DFT results

We ran r2SCAN on BC3N [P3m1] and found that its density is 2.51 g/cm³, its cohesive energy is 7.24 eV/atom and its states at Fermi level is 0.04 per eV per atom. When TiSnWO7 [R-3m] is calculated with r2SCAN+rVV10, the density is 5.74 g/cm³, the energy above competing phases is 285 meV/atom and the cohesive energy is 5.92 eV/atom. We ran r2SCAN+rVV10 on BiAuSc2O6 [C2/m] and found that its density is 7.51 g/cm³, its energy above competing phases is 3 meV/atom and its cohesive energy is 5.54 eV/atom. When AlCrO3 [P321] is calculated with r2SCAN+U, the density is 4.64 g/cm³. We ran r2SCAN+rVV10 on Si3As2Se3 [R-3m] and found that its density is 4.60 g/cm³, its energy above competing phases is 256 meV/atom, its cohesive energy is 3.66 eV/atom and its states at Fermi level is 0.24 per eV per atom. When Mg2Al2O5 [R-3m] is calculated with r2SCAN, the density is 3.17 g/cm³, the energy above competing phases is 141 meV/atom and the cohesive energy is 5.81 eV/atom. When Cu5Si2 [C2/m] is calculated with r2SCAN, the density is 7.40 g/cm³, the energy above competing phases is 32 meV/atom, the cohesive energy is 4.16 eV/atom and the states at Fermi level is 0.25 per eV per atom. When GaSi3N5 [Pna21] is calculated with r2SCAN, the density is 3.80 g/cm³, the energy above competing phases is 52 meV/atom and the cohesive energy is 5.62 eV/atom. When Co2Au2Se5 [P21/m] is calculated with r2SCAN+rVV10, the density is 8.33 g/cm³, the energy above competing phases is 56 meV/atom and the cohesive energy is 3.66 eV/atom. We ran r2SCAN on Mn3Ni24Ge5 [Pm-3m] and found that its density is 9.05 g/cm³, its energy above competing phases is 26 meV/atom, its cohesive energy is 4.60 eV/atom and its states at Fermi level is 0.60 per eV per atom. When Ni2Pd4Cu3 [C2/m] is calculated with r2SCAN, the density is 10.44 g/cm³, the energy above competing phases is 51 meV/atom, the cohesive energy is 4.19 eV/atom and the states at Fermi level is 0.66 per eV per atom. When Nd2Cu3O6 [C2/m] is calculated with r2SCAN+U, the density is 6.96 g/cm³ and the energy above competing phases is 46 meV/atom. We ran r2SCAN+U on Cu2Co3O4 [Pca21] and found that its density is 5.67 g/cm³ and its energy above competing phases is 52 meV/atom. We ran r2SCAN+rVV10 on Ti2(CN2)N2 [Immm] and found that its density is 3.16 g/cm³, its energy above competing phases is 83 meV/atom and its cohesive energy is 6.36 eV/atom. When TaN2 [Pcca] is calculated with r2SCAN, the density is 11.67 g/cm³, the energy above competing phases is 872 meV/atom, the cohesive energy is 6.11 eV/atom and the states at Fermi level is 0.26 per eV per atom. When Cu2RuS3 [Pca21] is calculated with r2SCAN+rVV10, the density is 6.14 g/cm³, the energy above competing phases is 59 meV/atom and the cohesive energy is 4.45 eV/atom.